| Crystal | Space group | Case | Theory | Result |
|---|---|---|---|---|
| triclinic Hf$_{11}$WO$_{3}$ | P-1 | pair arrangement: intermediate | PBEsol | density of states within about 0.4 eV of the Fermi level 0.661 states/eV per atom |
| Ta2Si | I4/mcm | Re substituting for Si, 1 in 8 | HSE06 | density of states within about 0.4 eV of the Fermi level 0.470 states/eV per atom |
| hexagonal Hf$_{4}$AuSnN$_{2}$ | P-6m2 | - | PBEsol | lowest optical phonon at the zone centre (negative if imaginary) 50.77 cm⁻¹ |
| monoclinic K$_{2}$NbCl$_{2}$Br$_{4}$(001) | C2/m | 5.9 Å thick film | PET-OMAD-S (machine-learned potential) | surface energy 0.06 J/m2 |